Simulation summary

Calculations on ordered In₀.₄Ga₀.₆As (R3m, No. 160) with MACE-MPA-0 (machine-learned potential) yield an average volume per atom of 26.1 Å^3/atom.